DFT results

compound  symmetry  case  functional  remark  result
monoclinic Ga₂Si₂S₇  C2/m, No. 12  -  r²SCAN  -  effective mass of electrons 0.68 mₑ
InAl5As3Bi3  P3m1  -  PBEsol  -  elastic modulus C44 23.53 GPa; Voigt-Reuss-Hill Poisson ratio ν_VRH 0.285; longitudinal wave speed c_L in a polycrystal 4.003 km/s; S-wave velocity of the polycrystalline material 2.194 km/s; elastic Debye temperature θ_D 239.4 K
tetragonal ordered Sc₀.₈Ga₀.₂N  I4̄m2, No. 119  constrained to the In₄GaN₅ lattice  r²SCAN  -  G_Hill 53.69 GPa; E_VRH 140.4 GPa; elastic modulus C11 216.6 GPa; elastic modulus C12 48.51 GPa; elastic modulus C13 97.27 GPa
Mn2Mo2Cr3Ru  Pmmm  at 9 GPa  PBEsol  -  density of states within about 0.2 eV of the Fermi energy 1.007 states/eV per atom; spin polarization near the Fermi level 19.80 %; largest on-site spin moment 2.632 μ_B
orthorhombic LaAgO₃  Ama2, No. 40  -  PBEsol  -  elastic Debye temperature θ_D 368.3 K
RbLiCuAs  P21/m  +1% biaxial strain in the (001) plane  HSE06  -  calculated energy gap 1.33 eV
tetragonal LiCd₂AlTe₄  I4̄2m, No. 121  -  PBEsol  -  calculated density 5.014 g/cm3; mean nearest-neighbor separation 2.687 Å; a-axis lattice constant 6.428 Å; lattice parameter c 12.33 Å; average Li-site bond length (4 nearest neighbors) 2.744 Å
KAlSe2  I-42d  at 6 GPa  MN15  -  calculated energy gap 5.15 eV
monoclinic HfSnPt₂Se₈  P2/m, No. 10  -1.5% isotropic strain within the (001) plane  rev-vdW-DF2  -  mean atomic volume 23.2 Å^3/atom
orthorhombic Mg₂SbPO₆  Cmcm, No. 63  -  HSE06+BSE  -  ground-state direct-exciton binding energy 1.090 eV; refractive index at λ = 589 nm from the Bethe–Salpeter equation 1.901
orthorhombic Co₄AgFe  Pmm2, No. 25  -  OFR2  -  magnetic moment 1.58 μB per atom
hexagonal Pt₂Si  -  +1.12% [0001]/[11̄00] shear strain  MACE-MPA-0 (machine-learned potential)  -  E_strain 0.350 meV per atom; shear component of the stress tensor 0.675 GPa
tetragonal ZrNiAuSi₂  I4̄m2, No. 119  -  SevenNet-0 (machine-learned potential)  -  K_0 163 GPa
cubic NpH₂  Fm3̄m, No. 225  +2.4% isotropic strain within the (001) plane  PBEsol  not the ground state  magnetic moment 1.29 μB per atom
monoclinic Na₃Mn₂BiO₆  C2/m, No. 12  under 5 GPa pressure  HSE06  -  magnetic moment 0.00 μB per atom
Pb3Cd2S2Te3  Cm  -  PBEsol  doubtful: the gap is so narrow that the bands may be inverted  harmonic average of the effective mass of holes over crystal directions 0.283 mₑ